Calculated properties

LAK on r2SCAN geometries run on amorphous In-Zn oxide (In:Zn = 1:3), In atom (with a share of the trapped electrons; neighbours O at 2.08, 2.16 and 2.20 Å; nearest metal Zn at 2.57 Å; 4.0 Å from the defect) at interstitial H (charge -1; as a hydroxyl; nearest metals Zn at 2.2 Å, Zn at 2.3 Å, Zn at 2.4 Å, Zn at 2.6 Å and In at 2.8 Å) (remark: such values missed their lab check, which had only other elements; a learned potential made the glass; it may ionize in a larger cell; metals trap two of the electrons, and in HSE06 such forms are almost never as stable as charge +1) finished: C_Q(¹¹⁵In) = -409 MHz, η (EFG) = 0.58
LAK on r2SCAN geometries run on amorphous In-Ga-Zn-O (In:Ga:Zn = 2:1:1), In atom (bonded to 5 O at 2.04 to 2.36 Å), defect-free, melt-quenched sample 4 (remark: such values missed their lab check, which had only other elements; a learned potential made the glass) finished: C_Q(¹¹⁵In) = -325 MHz
r²SCAN run on InGaZnO4 (amorphous), In atom (neighbours O at 2.04, 2.04, 2.14, 2.15 and 2.31 Å; nearest metal Ga at 2.84 Å; 2.7 Å from the defect) at interstitial H (charge +1; as a hydroxyl; nearest metals Ga at 2.4 Å, Ga at 2.6 Å, In at 2.7 Å, In at 2.8 Å and In at 2.8 Å) (remark: such values missed their lab check, which had only other elements; a learned potential made the glass) finished: C_Q(¹¹⁵In) = 228 MHz, η (EFG) = 0.66
LAK on r2SCAN geometries run on amorphous In-Ga-Zn-O (In:Ga:Zn = 4:1:1), In atom (bonded to 6 O; 3.21 Å from the defect) at an O vacancy holding two H (charge +2; as one H on metal and a hydroxyl; the missing O was bonded to 4 In; nearest metals In at 2.1 Å, In at 2.2 Å, In at 2.3 Å, In at 2.7 Å and In at 3.6 Å) (remark: such values missed their lab check, which had only other elements; a learned potential made the glass; includes a lasting rearrangement of the glass; the sign means little, as η is near 1) finished: C_Q(¹¹⁵In) = 160 MHz
LAK on r2SCAN geometries run on amorphous In2O3, In atom (bonded to 5 O; 3.85 Å from the defect) at an O vacancy holding two H (charge +2; as one H on metal and a hydroxyl; the missing O was bonded to 4 In; nearest metals In at 2.0 Å, In at 2.3 Å, In at 2.4 Å, In at 3.0 Å and In at 3.7 Å) (remark: such values missed their lab check, which had only other elements; a learned potential made the glass) finished: C_Q(¹¹⁵In) = -221 MHz
LAK on r2SCAN geometries run on amorphous indium gallium oxide with an atomic In:Ga ratio of 1:1, In atom (bonded to 6 O; to 5 O without the defect; 2.66 Å from the defect) at interstitial H (charge -1; as H on metal; nearest metals Ga at 1.7 Å, In at 2.0 Å, In at 2.7 Å, Ga at 3.0 Å and In at 3.6 Å) (remark: such values missed their lab check, which had only other elements; a learned potential made the glass; usually not the lowest form at this charge) finished: C_Q(¹¹⁵In) = -178 MHz
LAK on r2SCAN geometries run on amorphous In-Ga-Zn-O (In:Ga:Zn = 2:2:1), In atom (bonded to 6 O at 2.09 to 2.30 Å), defect-free, melt-quenched sample 8 (remark: such values missed their lab check, which had only other elements; a learned potential made the glass) finished: C_Q(¹¹⁵In) = -192 MHz
HSE06 on r2SCAN geometries run on amorphous In-Ga-Zn-O (In:Ga:Zn = 3:1:2), In atom (bonded to 5 O at 2.04 to 2.23 Å), defect-free, melt-quenched sample 7 (remark: such values missed their lab check, which had only other elements; a learned potential made the glass) finished: C_Q(¹¹⁵In) = 262 MHz